DFT results

r2SCAN run on NiCuAu2 (space group Cmmm) finished: Vzz(Au) = 5.89 ×10²¹ V/m², η of the EFG at Au = 0.05, size of the Au NMR quadrupolar coupling CQ = 77.9 MHz, highest zero-field quadrupole resonance frequency of the Au nuclei = 38.9 MHz
r2SCAN + spin-orbit coupling run on Mn2Ru4GaGe (space group R-3m) finished: magnetocrystalline anisotropy K = 0.88 MJ/m³, E_MAE = 0.29 meV per magnetic atom